First-principles data

Formula	Symmetry	System	Functional	Remark	ΔE_sub [eV]
ordered CdS0.5Se0.5	P-4m2	tellurium dopant on a selenium site (Te_Se), site fraction 1/8	HSE06	doubtful: it includes the strain energy of another functional's geometry	0.50
Nb6PtAg	Pm-3	copper dopant on a platinum site (Cu_Pt), site fraction 1/4	PBEsol	-	2.08
Sc4SbS2	P21/m	chlorine dopant on a sulfur site (Cl_S), site fraction 1/8	PET-MAD-S 1.6 (machine-learned potential)	-	1.63
V2CS	P63/mmc	zirconium dopant on a vanadium site (Zr_V), site fraction 1/16	WC	doubtful: it includes the strain energy of another functional's geometry	-0.65
ordered Sn0.8Ge0.2S0.8Se1.2	P3m1	bismuth dopant on a tin site (Bi_Sn) (site 2 of 4), site fraction 1/12	SCAN+rVV10	doubtful: it includes the strain energy of another functional's geometry	1.23
Ir5Sn7	I4mm	bismuth dopant on a tin site (Bi_Sn) (site 1 of 3), site fraction 1/21	r2SCAN+SOC	doubtful: it includes the strain energy of another functional's geometry	0.81
ordered Mg0.25Cd0.75S	P-4m2	chlorine dopant on a sulfur site (Cl_S) (next to 2 Cd and 2 Mg), site fraction 1/16	r2SCAN+D4	doubtful: it includes the strain energy of another functional's geometry	0.92
InAl2BP4	Pm	Sn substituting for P (site 4 of 4), 1 in 16	r2SCAN+rVV10	-	0.95
keatite (silicon dioxide)	P43212	selenium dopant on an oxygen site (Se_O) (site 1 of 3), site fraction 1/24	LDA	doubtful: it includes the strain energy of another functional's geometry	4.78
SrMg2Sn2	Cmme	aluminum dopant on a tin site (Al_Sn) (4-fold site), site fraction 1/12	PET-OMAD-S (machine-learned potential)	-	0.59
Zr4NbNi5Sn5	R3m	germanium dopant on a tin site (Ge_Sn) (site 5 of 5), site fraction 1/15	PBEsol	-	-0.13
Ta2Nb2MoSe10	Cm	bismuth dopant on a selenium site (Bi_Se) (site 8 of 10), site fraction 1/30	PET-OMat-S (machine-learned potential)	doubtful: it includes the strain energy of another functional's geometry	1.84
LaPt6Ge3Si	P-6m2	gold dopant on a platinum site (Au_Pt) (11-fold site), site fraction 1/18	MACE-MPA-0 (machine-learned potential)	-	1.09
MnFe3Ni8	F222	platinum dopant on an iron site (Pt_Fe) (next to 12 Ni), site fraction 1/9	PBEsol	-	-0.05
Ta2MoSi2	P4/mbm	Ge substituting for Si, 1 in 12	PBEsol	-	0.75
InGa5P5As	Cm	Sn substituting for P (site 5 of 5), 1 in 15	PBEsol	-	1.49
La2Cu3MnGe4	C222	indium dopant on a germanium site (In_Ge) (site 1 of 3), site fraction 1/12	MACE-MPA-0 (machine-learned potential)	-	0.51
RuRh2Co2Al5	Cm	Cd substituting for Al (next to 6 Al, 3 Co, 4 Rh and 1 Ru), 1 in 15	MACE-MPA-0 (machine-learned potential)	-	2.49
Hf3S4Te2	P3m1	niobium dopant on a hafnium site (Nb_Hf) (site 2 of 3), site fraction 1/12	rev-vdW-DF2	doubtful: it includes the strain energy of another functional's geometry	2.50
PdAg5	Cmmm	cobalt dopant on a palladium site (Co_Pd), site fraction 1/6	r2SCAN	doubtful	1.40
BaIn2O4	P21/m	thallium dopant on an indium site (Tl_In) (site 1 of 2), site fraction 1/8	MACE-MPA-0 (machine-learned potential)	-	2.18
SnF3	Fm-3m	lead dopant on a tin site (Pb_Sn) (site 2 of 2), site fraction 1/8	LDA	doubtful: it includes the strain energy of another functional's geometry	-0.30
TaCr2	Fd-3m	cobalt dopant on a tantalum site (Co_Ta), site fraction 1/8	MACE-MPA-0 (machine-learned potential)	-	1.59
Pb7SnS8	I4/mmm	indium dopant on a lead site (In_Pb) (site 1 of 2), site fraction 1/14	r2SCAN+rVV10	-	0.52
molybdenum mononitride	P31c	copper dopant on a molybdenum site (Cu_Mo) (site 1 of 2), site fraction 1/16	MACE-MPA-0 (machine-learned potential)	-	2.06
ordered Bi2S0.5Te2.5	P1	cadmium dopant on a bismuth site (Cd_Bi) (site 4 of 4), site fraction 1/12	LDA	doubtful: it includes the strain energy of another functional's geometry	0.31
ordered In0.5Ga0.5Sb	I-42d	silicon dopant on an indium site (Si_In), site fraction 1/8	vdW-DF-C09	doubtful: it includes the strain energy of another functional's geometry	1.10
ordered Sc0.5Al0.5N	Pm	silicon dopant on an aluminum site (Si_Al) (site 3 of 4), site fraction 1/8	PBEsol	-	1.29
ordered PbSe0.4Te0.6	C2/m	sodium dopant on a lead site (Na_Pb) (next to 6 Se), site fraction 1/15	BEEF-vdW	doubtful: it includes the strain energy of another functional's geometry	-0.36
Ag2Bi2O2SSe	P4mm	Sb substituting for Bi (site 2 of 2), 1 in 8	HSE06+D3(BJ)	-	0.30
V3Mo3B4	C2	zirconium dopant on a vanadium site (Zr_V) (12-fold site), site fraction 1/9	PBEsol	-	1.52
Ge5Si7	P2	Bi substituting for Ge (site 1 of 3), 1 in 10	AM05	doubtful: it includes the strain energy of another functional's geometry	1.36